DFT results

clean strained Si(001)-(2×1), ε∥ = −1.5%, neutral Pb atom on Si's site, 2.29 nm² cell
functional: r2SCAN+rVV10
average bond length between a Pb atom in the sixth atomic layer and its host neighbors: 2.56 Å
mean Pb–host bond length at a layer-9 site: 2.56 Å